Simulation summary

Hg3Se5TeZn3 [P3m1, trigonal] by Stillinger-Weber (force field) -> bulk modulus 59 GPa
plutonium monosilicide [Pm-3m, cubic] by PBEsol+SOC -> density of states within about 0.2 eV of the Fermi level 2.560 states/eV per atom, largest spin moment on one atom 4.636 μB, largest orbital moment on one atom, in size 2.083 μB, energy relative to the Pnma structure 121.5 meV/atom
Al3GaInP7Y2 [Cm, monoclinic] by PET-OMat-S+D3(BJ) (machine-learned potential) (remark: without LO-TO splitting) -> highest zone-center phonon 442 cm⁻¹
CdCeZn [P-62m, hexagonal] by PBEsol -> density of states within about 0.2 eV of the Fermi level 3.125 states/eV per atom, spin polarisation near the Fermi level 65.85 %, largest spin moment on one atom 0.471 μB